Within DFT (PBE), InGa4AsP4 (I-4) (remark: doubtful: it includes the strain energy of another functional's geometry) is found to have an enthalpy of mixing ΔH_mix from the I-4 end members InGa4As5 and InGa4P5 of 1.038 meV/atom.
Within r2SCAN meta-GGA, InGa4As2P3 (P1) (remark: doubtful: it includes the strain energy of another functional's geometry) is found to have an enthalpy of mixing ΔH_mix from the I-4 end members InGa4As5 and InGa4P5 of 2.211 meV/atom.